Gd5Ga6Al9 in R-3m was studied in PBE+U, where its formation energy equals -0.5 eV per atom.

Fe4O5Pt in #10 was studied in PBE+U, where its formation energy equals -1.3 eV per atom.

C2GaTa in #186 was studied in DFT-PBEsol, where its formation energy equals 0.3 eV per atom.

A15 V3Si in Pm-3n was studied in DFT (LDA) (remark: doubtful: it includes the strain energy of another functional's geometry), where its formation energy equals -0.5 eV per atom. As measured, V3Si (Pm-3n) has a formation enthalpy of -36 kcal/mol (298 K).

Within PBE+D3(BJ), AlAsP2Sb2 in #8 is found to have a formation energy of 0.1 eV per atom.

Hf2MoSi2Ti in #11 was studied in MACE-MPA-0 (machine-learned potential), where its formation energy equals -0.7 eV per atom.

ordered Sn0.1Si0.9 in #160 was studied in WC, where its formation energy equals 0.1 eV per atom.

TlI in Fm-3m was studied in rev-vdW-DF2, where its formation energy equals -0.9 eV per atom. When TlI (Cmcm) is measured, the formation enthalpy is -123.8 kJ/mol (298 K).

Fe9Sn4Y in #140 was studied in DFT-PBE, where its formation energy equals 0.0 eV per atom.

PdNi3Si4 in Pm was studied in MACE-MPA-0 (machine-learned potential), where its formation energy equals -0.5 eV per atom.

Within DFT-r2SCAN, AlLiP3Ta in #40 (remark: doubtful: it relaxed to a cell whose proportions differ from the given one's by over 8%) is found to have a formation energy of -0.4 eV per atom.

Y4ZnP4O in P-43m was studied in DFT-PBEsol, where its formation energy equals -1.6 eV per atom.

Within DFT-PBEsol, ordered K0.6Na0.4Br in #139 is found to have a formation energy of -1.8 eV per atom.

C3TaVW in #156 was studied in DFT-r2SCAN (remark: doubtful: it includes the strain energy of another functional's geometry), where its formation energy equals -0.3 eV per atom.

Within PBE+D3(BJ), SSeSn in #156 is found to have a formation energy of -0.4 eV per atom.

Within AM05, CdCl2 in #60 (remark: doubtful: it includes the strain energy of another functional's geometry) is found to have a formation energy of -1.0 eV per atom. Experiment gives CdCl2 (R-3m) a formation enthalpy of -391.5 kJ/mol (298 K).

B27 BFe was studied in MACE-MPA-0 (machine-learned potential), where its formation energy equals -0.1 eV per atom. In the lab, it shows a formation enthalpy of -71.13 kJ/mol (298 K).

Within DFT-PBEsol, ordered Cd0.5Hg0.5Te in #8 (Cm order with 39% unlike pairs) is found to have a formation energy of -0.3 eV per atom.

PtRu2 in #189 was studied in DFT-PBEsol, where its formation energy equals 0.1 eV per atom.

Within DFT-PBEsol, MnP-type PdGe in Pnma is found to have a formation energy of -0.5 eV per atom.

Co3Ru3TaTi in #99 was studied in DFT (LDA) (remark: doubtful: it includes the strain energy of another functional's geometry), where its formation energy equals -0.2 eV per atom.

Within PET-OMat-S (machine-learned potential), PbHgS2 in P3m1 is found to have a formation energy of -0.2 eV per atom.

Cd4O7RbV in #186 was studied in PBE+U, where its formation energy equals -1.6 eV per atom.

Within rev-vdW-DF2, AlBNP in P3m1 is found to have a formation energy of -0.1 eV per atom.